DFT results

compound, symmetry, case, method, remark, result
In3N8Sc4Y, C2/m, "C substituting for N (next to 2 In, 2 Sc and 2 Y), site fraction 1/16", r²SCAN, "doubtful: the moment doesn't fit the electron count, so bands are partly filled on this k-mesh", total spin magnetic moment of the cell 0.887 μB; maximum local spin moment 0.375 μB
hexagonal H3LaO3, -, "neutral H interstitial, 28-atom host supercell", r²SCAN, -, total spin magnetic moment of the cell 1 μB; maximum local spin moment 0.032 μB
CoIr7, Fm-3m, "Rh substituting for Co, site fraction 1/4", mTASK, doubtful, total spin magnetic moment of the cell 10.8 μB
Bi2MgO6, P4_2/mnm, "Pb substituting for Bi, 6.25% Pb-doped", MS0, "doubtful: the moment doesn't fit the electron count, so bands are partly filled on this k-mesh", total spin magnetic moment of the cell 0.747 μB; maximum local spin moment 0.075 μB
MgS4ScTi, Imma, "neutral Sc antisite on the Mg site, 28-atom host supercell", HISS, -, total spin magnetic moment of the cell 5 μB; maximum local spin moment 1.207 μB
hexagonal GeSb4Te7, P-3m1, "W substituting for Sb (site 2 of 2), site fraction 1/16", r²SCAN, -, total spin magnetic moment of the cell 3 μB; maximum local spin moment 1.993 μB
AlGa5P6, Pmm2, "neutral P-site vacancy (site 3 of 4), 24-atom host supercell", LDA, doubtful, total spin magnetic moment of the cell 0.000 μB; maximum local spin moment 0.000 μB
H-type La2O7Si2, -, "neutral La-site vacancy (site 1 of 4), 44-atom host supercell", r²SCAN, -, total spin magnetic moment of the cell 3 μB; maximum local spin moment 0.577 μB
BiNbO4, P-1, "Gd substituting for Bi (6-fold site), 1 in 4", PBEsol+SOC, -, total spin magnetic moment of the cell 6.954 μB; maximum local spin moment 6.736 μB; largest absolute orbital contribution to an atom's magnetic moment 0.016 μB
CsCOF3, P21/c, "neutral F vacancy (4-fold site), 24-atom cell", PBEsol, -, total spin magnetic moment of the cell 1 μB; maximum local spin moment 0.201 μB
MnRh6Sc, Pmmm, "neutral Sc-site vacancy, 32-atom host supercell", HSE06, -, total spin magnetic moment of the cell 0.009 μB; maximum local spin moment 4.257 μB
Ga2In6O8Pt, Fm-3m, "Zn substituting for Ga, site fraction 1/4", PBEsol, -, total spin magnetic moment of the cell 1 μB; maximum local spin moment 0.036 μB
wurtzite CdTe, -, "Sn substituting for Te, site fraction 1/18", r2SCAN+rVV10, -, total spin magnetic moment of the cell 1.998 μB; maximum local spin moment 0.426 μB
HfS3SeSn, P-1, "As substituting for S (site 1 of 3), site fraction 1/12", PBEsol, "doubtful: the moment doesn't fit the electron count, so bands are partly filled on this k-mesh", total spin magnetic moment of the cell 0.696 μB; maximum local spin moment 0.349 μB
Cs2F6NaV, R-3m, "Pb substituting for vanadium (site 1 of 2), site fraction 1/4", PBEsol, -, total spin magnetic moment of the cell 5 μB; maximum local spin moment 1.497 μB
S2SnZn, -, "In substituting for Zn in a sheet, site fraction 1/8", GAM, -, total spin magnetic moment of the cell 1 μB; maximum local spin moment 0.178 μB
monoclinic GaTe, C2/m, "Ni substituting for Ga (site 1 of 3), 1 in 18", DSH, doubtful, total spin magnetic moment of the cell 1 μB
ordered Ni7Ga0.5Al0.5, P4/mmm, "neutral Al antisite on the Ni site (site 2 of 5), 32-atom host supercell", r²SCAN, doubtful, total spin magnetic moment of the cell 14.67 μB
HfMnO4, P2/c, "neutral O-site vacancy (next to 1 Hf and 2 Mn), 24-atom host supercell", r²SCAN, not the ground state, total spin magnetic moment of the cell 14 μB; maximum local spin moment 3.253 μB
ScIn4AlN6, P3m1, "Cd substituting for In (site 4 of 4), 1 in 16", r²SCAN, "doubtful: the moment doesn't fit the electron count, so bands are partly filled on this k-mesh", total spin magnetic moment of the cell 0.750 μB; maximum local spin moment 0.189 μB
Pb3S4Sn, Amm2, "neutral S antisite on the Pb site (site 1 of 2), 24-atom host supercell", PBE0, -, total spin magnetic moment of the cell 2 μB; maximum local spin moment 0.678 μB
NaCl-type NNp, -, "neutral N-site vacancy, 32-atom host supercell", HSE06, -, total spin magnetic moment of the cell 56.34 μB; maximum local spin moment 2.941 μB
BaBrPSr, R3m, "neutral Sr-site vacancy, 28-atom host supercell", r²SCAN, -, total spin magnetic moment of the cell 2 μB; maximum local spin moment 0.238 μB
FeNa2O4Tl, P2/m, "Sn substituting for Tl, site fraction 1/4", r2SCAN+rVV10, doubtful, total spin magnetic moment of the cell 0.000 μB; maximum local spin moment 3.959 μB